Simulation summary

We ran RPBE//r2SCAN+rVV10 on a full inhibitor layer of aniline (bound by aniline → C6H6N* + ½ H2) on Ru(0001) with a (2×2) overlayer of 0.25 ML O in hcp hollow sites (1.76 nm² slab cell, inhibitor loading 4.0 molecules/nm²) (remark: r2SCAN+rVV10 missed its lab check on layers' densities and losses) and found that its mean ΔEr per molecule is 0.66 eV and its adsorption reaction energy of the weakest-bound molecule in the layer (negative = exothermic) is 1.17 eV.

When a surface N atom (bonded to 2 H and Si, and to Al of the adsorbate; donating an H bond to N; level with the adsorbate-free surface's top heavy atom) beside intact adsorbed AlHMe2 on β-Si3N4(0001) with 6.0 NH2 and 6.0 NH per nm² (coverage 0.67 per nm²) is calculated with r2SCAN ΔSCF on r2SCAN+rVV10 geometries (remark: its lab check passed, but had no case like this), the N 1s core-electron binding energy (CEBE) from the adsorbate-free substrate's vacuum level on a scale anchored to one measured line is 402.85 eV, the N 1s core-level shift with respect to the substrate line is 2.43 eV, the N 1s initial-state shift vs. the substrate line is 1.65 eV and the final-state (screening) contribution to the N 1s binding energy shift from the substrate line is 0.78 eV.

When the gas-phase reaction Zr(N(CH3)2)3Cp → ZrH(N(CH3)2)2Cp + CH3NCH2 is calculated with r2SCAN+rVV10//PBE0-D3(BJ) (remark: the same calculation in ωB97M-V missed its lab check on main-group barriers; the saddle lies below the separated products), the activation enthalpy ΔH‡ at 298 K, one step is 179.2 kJ mol⁻¹.

When the gas-phase dissociative ionization e⁻ + As(SiMe3)Cl2 → AsCl2⁺ + SiMe3 + 2 e⁻ is calculated with B2GP-PLYP-D3(BJ)//ωB97X-D3(BJ) (remark: not checked against measurements), the thermochemical reaction threshold ΔE(0 K) is 11.38 eV.

We ran r2SCAN+rVV10 on HfCl4 on AlN(0001) covered by F at three-quarters of a monolayer, counted per top Al atom (molecular adsorption, coverage 1.00 nm⁻²) (remark: the slab has an unscreened polarization field; a bond of the surface opens) and found that its shortest bond from adsorbate Cl to surface Al is 2.30 Å, its shortest bond from adsorbate Hf to surface F is 2.12 Å and its maximum adsorption-induced Hf–Cl bond length change is 0.332 Å.

When a Ga atom (bonded to 4 O; 3.16 Å from the defect) at an O vacancy holding one H (charge +1; as H on metal; the missing O was bonded to 2 In, 1 Ga and 1 Zn; nearest metals Ga at 1.7 Å, Zn at 2.0 Å, In at 2.6 Å, In at 2.9 Å and Ga at 3.2 Å) in amorphous InGaZnO4 of low density (5.53 g/cm³) is calculated with r2SCAN (remark: not checked against measurements; a learned potential made the glass; without the cell's charged background, about 0.2 eV higher per unit of positive charge; with the core hole its sign may differ), the initial-state Ga 1s core-level shift (CLS) from the mean Ga binding energy in the defect-free film is 0.44 eV and the initial-state Ga 1s core-level shift (CLS) from the same atom's binding energy in the pristine structure is 0.11 eV.

When the gas-phase dissociative ionization e⁻ + Co(allyl)(CO)3 → Co(allyl)(CO)2⁺ + CO + 2 e⁻ is calculated with ωB97M-V//ωB97X-D3(BJ) (remark: not checked against measurements; far from the other functionals; the double hybrid and the other functionals disagree), the thermochemical reaction threshold ΔE(0 K) is 7.44 eV.

When AlHCl(ads) → AlH(ads) + Cl(ads) on Al-terminated Al3Ti(110) is calculated with rev-vdW-DF2, the Al-Cl bond length in the transition state (breaking bond) is 3.21 Å, the absolute value of the transition-state imaginary frequency, frozen slab is 67 cm-1, the transition-state net Bader charge of the adsorbate is -0.90 e and the change in forward activation energy on including zero-point energy is -0.03 eV.